ωB97M-V//ωB97X-D3(BJ) gives gaseous SeO2 (name: selenium dioxide) a proportion of Se 4p character in the extra electron's orbital in the optimised anion structure of 51 %, a proportion of O 2p character in the extra electron's orbital in the optimised anion structure of 46 % and an excess-electron orbital RMS radius (optimised anion) of 1.6 Å.
ωB97M-V//ωB97X-D3(BJ) predicts that gaseous SeBr (name: selenium monobromide) has a proportion of Se 4p character in the extra electron's orbital in the optimised anion structure of 89 %, a proportion of Br 4p character in the extra electron's orbital in the optimised anion structure of 10 % and an excess-electron orbital RMS radius (optimised anion) of 1.7 Å.